InGa4AsSb4 (No. 160)
functional: PBEsol
bulk modulus B: 51 GPa

Mg2Sc2Pd5Pt7 (No. 121)
functional: MS1
remark: doubtful: it includes the strain energy of another functional's geometry
formation energy: -0.80 eV atom⁻¹

MgWRh6 (P4/mmm), Al substituting for Mg, 1 in 4
functional: r2SCAN+SOC
electronic density of states near the Fermi level (within about 0.4 eV): 0.765 states/eV per atom

ordered Si0.5Ge0.5 (No. 44), Sn_Ge center (next to 4 Si), 1 in 16
functional: LDA
remark: doubtful: it includes the strain energy of another functional's geometry
substitution energy: 0.46 eV